Computed values

GaN (P63mc) with Cl on 1.39% of the N sites (6.1×10²⁰ cm⁻³), periodic array of neutral dopants, at the undoped r2SCAN lattice, no spin-orbit coupling by LAK on r2SCAN geometries (remark: not checked against measurements) -> Fermi energy above the conduction band edge for jellium doping of the pure host to the same electron density 1.304 eV
In2O3 in the Ia-3 structure with 3.12% substitution of In by Se (9.5×10²⁰ cm⁻³), periodic array of neutral dopants, site beside 6 O, at the undoped r2SCAN lattice, site symmetry 1, no spin-orbit coupling by HSE06 on r2SCAN geometries (remark: not checked against measurements; another form is close in energy, and other methods may prefer it) -> Fermi level position above the CBM 1.079 eV
MgZnO2 (Pmc21) with In on 3.12% of the Zn sites (6.6×10²⁰ cm⁻³), ordered alloy, periodic array of neutral dopants, at the undoped r2SCAN lattice, no spin-orbit coupling by LAK on r2SCAN geometries (remark: not checked against measurements) -> Fermi level position above the CBM 0.683 eV
cubic ZnS (F-43m) with I on 3.12% of the S sites (8.0×10²⁰ cm⁻³), periodic array of neutral dopants, at the undoped r2SCAN lattice, no spin-orbit coupling by r²SCAN (remark: not checked against measurements) -> E_F − E_C (rigid-band approximation, undoped host at the same electron concentration) 1.010 eV, g(E_F) of the undoped host in the rigid-band model at equal electron concentration 2.2e+21 per eV per cm³
2H-WSe2 (P63/mmc) with Cl on 6.25% of the Se sites (2.0×10²¹ cm⁻³), bulk layered crystal, periodic array of neutral dopants, at the undoped r2SCAN+rVV10 lattice, no spin-orbit coupling by LAK on r2SCAN+rVV10 geometries (remark: not checked against measurements; the sampled k-points may miss some valleys) -> Fermi energy above the conduction band edge for jellium doping of the pure host to the same electron density 0.295 eV
α-Ga2O3 (R-3c) with Sn on 3.12% of the Ga sites (1.3×10²¹ cm⁻³), periodic array of neutral dopants, at the undoped r2SCAN lattice, no spin-orbit coupling by r²SCAN (remark: not checked against measurements) -> Fermi level position above the CBM 1.251 eV
heavily doped AlP (F-43m) with 1.56% substitution of P by Te ([Te] = 3.8×10²⁰ cm⁻³), periodic array of neutral dopants, at the undoped r2SCAN lattice, no spin-orbit coupling by HSE06 on r2SCAN geometries (remark: not checked against measurements) -> Fermi level position above the CBM 0.230 eV
cubic BN (F-43m) doped with Ge on 6.25% of the B sites (5.3×10²¹ cm⁻³), periodic array of neutral dopants, at the undoped r2SCAN lattice, no spin-orbit coupling by r²SCAN (remark: not checked against measurements) -> Fermi energy above the conduction band edge for jellium doping of the pure host to the same electron density 1.132 eV
Br_S-doped wurtzite CdS (P63mc, 2.78% of S sites, 5.5×10²⁰ cm⁻³), periodic array of neutral dopants, at the undoped r2SCAN+rVV10 lattice, no spin-orbit coupling by TASK on r2SCAN geometries (remark: not checked against measurements) -> Fermi energy above the conduction band edge for jellium doping of the pure host to the same electron density 0.829 eV
wurtzite-structure CdSe (P6₃mc) with an I concentration of 1.1×10²¹ cm⁻³, i.e. 6.25% of the Se replaced, periodic array of neutral dopants, at the undoped r2SCAN+rVV10 lattice, no spin-orbit coupling by HSE06 on r2SCAN geometries (remark: not checked against measurements) -> Fermi energy above the conduction band edge for jellium doping of the pure host to the same electron density 1.591 eV
Zn-site-doped ZnO (P63mc, [P]/([P]+[Zn]) = 6.25%, N_P = 2.6×10²¹ cm⁻³), periodic array of neutral dopants, at the undoped r2SCAN lattice, site symmetry m, no spin-orbit coupling by HSE06 on r2SCAN geometries (remark: not checked against measurements) -> Fermi energy above the conduction band edge for jellium doping of the pure host to the same electron density 1.854 eV
BAs (F-43m) with Si on 1.56% of the B sites (5.7×10²⁰ cm⁻³), periodic array of neutral dopants, at the undoped r2SCAN lattice, no spin-orbit coupling by TASK on r2SCAN geometries (remark: not checked against measurements) -> Fermi energy above the conduction band edge for jellium doping of the pure host to the same electron density 0.205 eV